DFT results

crystal & system & method & remark & maximum cross-section σ_max of the 1st of 3 O K-edge absorption peaks [Mb] & absolute height of the 2nd of 3 peaks in the oxygen K-edge absorption spectrum [Mb] & O K-edge XAS peak height (absolute cross section, 3rd of 3 peaks) [Mb] \\
\hline
amorphous InGaZnO₄ & O atom (neighbours Zn at 1.90 Å (which has 3 O), Zn at 2.00 Å (4 O), Zn at 2.01 Å (4 O), In at 2.18 Å (6 O)), quenched sample no. 8, free of defects, convolved with a 1 eV broadening function, energies calibrated on the observed peak of ZnO & r²SCAN with half a core hole & not checked against measurements; a learned potential made the glass & 0.91 & 1.15 & 0.57 \\